Simulation summary

PBE0 gives RbLuF₄ in Cmcm a formation energy of -3.8 eV per atom.

r2SCAN+rVV10 predicts that SnO(SO₄) in C2/c has a formation energy of -1.6 eV per atom.

r2SCAN predicts that CrSeI in F4̄3m has a formation energy of -0.7 eV per atom.

r2SCAN predicts that ScRh₂Sn in Fm3̄m has a formation energy of -0.9 eV per atom.

PBEsol gives Mg₂HgGa in Fm3̄m a formation energy of -0.2 eV per atom.

r2SCAN predicts that NaPtGe in Pnma has a formation energy of -0.5 eV per atom.

r2SCAN+rVV10 gives LiBaBr3 in Ama2 a formation energy of -2.2 eV per atom.

r2SCAN+rVV10 predicts that Ba₂S₃ in I4₁md has a formation energy of -2.0 eV per atom.